Formula; Symmetry; Case; Functional; Formation energy per atom [eV per atom]; experimental value
ZnMo₂F₈; P-1; -; r²SCAN+U; -2.68; -
PdTi₄N₃; P6₃/mmc; -; r2SCAN; -1.60; -
Ge(TeO₃)₂; P-3; -; HSE06+D3; -1.10; -
HgTiMoO₆; Pbcn; -; r²SCANh; -2.10; -
rubidium auride; F-43m; -; r²SCAN+rVV10; 0.05; -
PtGa₅; I4/mcm; -; r2SCAN; -0.30; -
Zr₃SnO; Cmcm; -; r2SCAN; -1.41; -
La4Ti3O12; R-3; -; r2SCAN; -3.65; -
Pd₃Au₂Cd; Cmmm; -; r2SCAN; -0.27; -
YbFe3NiSb12; R-3; -; r2SCAN; -0.13; -
Ti2NbC2N; P-3m1; -; r2SCAN; -1.21; -
V8O8(CO2)F8; P-1; -; r²SCAN+U; -2.66; -
MoRe₂N₂; R-3m; -; vdW-DF-cx; -0.35; -
zinc cyanamide; I-4m2; -; r²SCAN+rVV10; -0.16; -
VN; I4/mmm; -; r2SCAN; -1.22; VN (B1, Fm-3m): formation enthalpy -217.3 kJ/mol
K₂Na₆PdGa; P4/nmm; no spin; r2SCAN; -0.10; -
yttrium dibromide; I4/mmm; -; r²SCAN+rVV10; -1.81; -
Cu2CoO2(BO3); P21/c; -; r²SCAN+U; -1.43; -
Ti₅GeN₄; P6₃/mmc; -; r2SCAN; -1.68; -
CaGe₃Se₄; R3; -; B3LYP; -0.74; -
Na₃MgP; P-3m1; -; r2SCAN; -0.38; -
CdHfF₆; Fm-3m; -; r2SCAN; -3.48; -
SrCdO₂; Pnma; -; r2SCAN; -2.12; -
CaMgAg₅; I-4m2; -; r2SCAN; -0.20; -
AgAuGeSe₃; Cc; -; r2SCAN; -0.23; -
Ru₃Sn₄Sb₃; Im-3m; -; r2SCAN; -0.20; -
Li₃Ti₄O₈; Cm; -; r2SCAN; -2.97; -
MnOsAl₃; P4/mmm; -; r2SCAN; -0.39; -
KBa2CrO4(PO4); R3m; -; HSE06; -2.52; -
YAlF₆; R-3; -; r2SCAN; -4.14; -
FePd; P4/nmm; -; r2SCAN; -0.12; -
vanadium monoxide; P-6m2; -; r²SCAN+U; -1.76; VO (Fm-3m): formation enthalpy -2.3 eV/atom (298 K)